Computed values

surface-bound MoOBr4 on (001)-oriented, Mo/N-terminated beta-phase Mo2N was studied in rev-vdW-DF2, where its shortest Mo(adsorbate)–Mo(surface) bond length equals 2.88 Å, its minimum adsorbate–surface Br–Mo distance equals 2.57 Å, its minimum adsorbate–surface O–Mo distance equals 2.00 Å, its longest Mo–Br bond in the adsorbed species equals 2.77 Å and its d(Mo–O) in the adsorbate equals 1.82 Å.
Within rev-vdW-DF2, MoHF5(ads) on Mo(110) (remark: some starts fell apart, so it may be short-lived) is found to have a shortest Mo(adsorbate)–Mo(surface) bond length of 2.74 Å, a minimum adsorbate–surface F–Mo distance of 2.12 Å, a minimum adsorbate–surface H–Mo distance of 1.89 Å, a longest Mo–F bond in the adsorbed species of 2.05 Å and a d(Mo–H) in the adsorbate of 1.89 Å.